trigonal InGa3Te2S2 in P3m1, trigonal / optPBE-vdW (remark: without LO-TO splitting) / top optical phonon 280 cm-1